CaHg2Sb2 (P-3m1) | DFT (LDA) | formation energy: -0.4 eV per atom
chalcopyrite GaAs0.5P0.5 | DFT (LDA) | formation energy: -0.3 eV per atom
ordered In0.5Ga0.5P0.5Sb0.5 (#8) | DFT (LDA) | formation energy: -0.2 eV per atom
TlIn2Hf (#119) | RPA@r2SCAN | formation energy: 0.0 eV per atom
Pd2InGa (P4/mmm) | N12 | formation energy: -0.6 eV per atom
HfZrB4 (Immm) | DFT-HSE06 | formation energy: -1.1 eV per atom
PbAg2Se2O8 (#166) | MACE-MPA-0 (machine-learned potential) | formation energy: -0.8 eV per atom
Zn4Au3Pd (#123) | DFT-HSE06 | formation energy: -0.4 eV per atom